Calculated properties

## Ru(Me-amd) adsorbed on Al-terminated RuAl(100), Me-amd: N,N'-dimethylacetamidinate
RPBE//rev-vdW-DF2 results
remark: the same calculation in rev-vdW-DF2 missed its lab check
formation energy (reference phases: Ru(s), CH4(g), NH3(g), H2(g)): 6.08 eV